DFT results

Compound & Symmetry & System & Functional & Remark & Carbon-13 contact hyperfine coupling [MHz] & Dipolar part of the ¹³C hyperfine interaction, (A∥ − A$_{iso}$)/2 [MHz] \\
\hline
4H-SiC & P63mc & vacancy of Si next to interstitial F, 4H polytype, charge 0, spin 3/2, on the hexagonal site of Si, about Cs symmetry, nucleus: C with 4 Si at 1.87 to 1.89 Å, 2.87 Å from the atom with the most spin, mean of 3 alike & r²SCAN on HSE06 geometries & a state with opposed spins is lower; not HSE06's ground state; in a test radical the isotropic part was over 25% off the all-electron value & 7.00 & 1.40 \\